DFT results

formula  space group  theory  calculated E<sub>gap</sub> [eV]
MgAu2O4  P21/c  r²SCAN  1.21
BiMg<sub>2</sub>BaSb  Pnma  HSE06  1.20
MgGaTiN3  Cc  r²SCAN  3.15
B<sub>3</sub>AsSe<sub>2</sub>  R3m  r2SCAN+rVV10  1.31